Simulation summary

ωB97X-D3(BJ) gives gaseous Ge(OH)⁺ (singlet, cation of: hydroxogermanium) a zero-point energy of 0.319 eV.

ωB97X-D3(BJ) predicts that gaseous BMe3(OH2)⁻ (doublet, in loosely held pieces, anion of: aquatrimethylboron) (remark: the ion is at best metastable) has a zero-point energy of 3.514 eV.

ωB97X-D3(BJ) gives gaseous ZrCl3⁻ (singlet, anion of: zirconium trichloride) (remark: a ground state's spin is unsure) a zero-point energy of 0.070 eV.

ωB97X-D3(BJ) gives gaseous SiF(NCO) (name: fluoro(isocyanato)silicon) a zero-point energy of 0.442 eV, a lowest harmonic wavenumber of 80 cm-1 and a highest harmonic wavenumber of 2355 cm-1.

ωB97X-D3(BJ) gives gaseous InEtCl⁺ (singlet, cation of: chloro(ethyl)indium) a zero-point energy of 1.821 eV.

ωB97X-D3(BJ) predicts that gaseous ZrCl(OMe) (name: chloro(methoxo)zirconium) (remark: a ground state's spin is unsure) has a zero-point energy of 1.158 eV, a lowest harmonic wavenumber of 50 cm-1 and a highest harmonic wavenumber of 3116 cm-1.

ωB97X-D3(BJ) predicts that gaseous SiMe3(NH2) (name: aminotrimethylsilane) has a zero-point energy of 3.731 eV.

ωB97X-D3(BJ) predicts that gaseous Ta(NMe2)4⁺ (singlet, cation of: tetrakis(dimethylamido)tantalum) has a zero-point energy of 9.000 eV.

ωB97X-D3(BJ) gives gaseous Zn(NEtMe)2⁺ (doublet, cation of: bis(ethylmethylamido)zinc) a zero-point energy of 5.989 eV.

ωB97X-D3(BJ) predicts that gaseous IBr (name: iodine monobromide) has a zero-point energy of 0.018 eV and a harmonic wavenumber of 296 cm-1.

ωB97X-D3(BJ) gives gaseous WH6⁻ (doublet, anion of: tungsten hexahydride) a zero-point energy of 1.016 eV, a lowest harmonic wavenumber of 258 cm-1 and a highest harmonic wavenumber of 1960 cm-1.

ωB97X-D3(BJ) predicts that gaseous Rh(OH)3 (name: trihydroxorhodium) has a zero-point energy of 1.157 eV, a lowest harmonic wavenumber of 160 cm-1 and a highest harmonic wavenumber of 3806 cm-1.